Computed values

[rVV10] C10H8I2N2Pt (C2/c), at 2 GPa (remark: doubtful: the cell may not be fully relaxed): calculated band-gap energy = 1.31 eV